Calculated properties

crystal  symmetry  system  method  remark  WF [eV]
NiB4  R-3m  (11-20) surface, 10.1 Å film  hybrid DFT (HSE06)  -  5.17
rhombohedral PdNiF₆  R-3  (10-10) facet, 5.7 Å thick film  hybrid DFT (HSE06)  -  8.34
tetragonal Mg₄Ag₅Sn  P4/mmm  (110) facet, 4.8 Å thick film  MVS  -  3.94
SrPdAuSi2  I-4m2  (100) surface, 4.3 Å film  HISS  doubtful  3.77
hexagonal La₆AlSb₂  P-62m  (10-10) facet, 7.3 Å thick film  hybrid DFT (HSE06)  -  2.62
orthorhombic MnAlGe  Pnma  (100) facet, 6.2 Å thick film  DFT (r2SCAN)  doubtful: a missing or small moment may come from starting with too little spin, or none  4.19
Au3Sb2  R-3m  (11-20) surface, 7.9 Å film  DFT-PBEsol  -  4.77
tetragonal CaY₂O₂  I4/mmm  (100) facet, 7.8 Å thick film  DFT (LDA)  -  2.78
Sr2AuAl  R3m  (11-20) surface, 4.5 Å film  r2SCAN+SOC  -  2.85
orthorhombic TiCoAl  Cmcm  (100) facet, 7.7 Å thick film  DFT (LDA)  -  3.81
orthorhombic TiAu₂Zn₂  Cmcm  (001) facet, 6.5 Å thick film  r2SCAN+SOC  -  4.43
rhombohedral SrNiCu₂  R-3m  (11-20) facet, 8.2 Å thick film  TM  -  3.45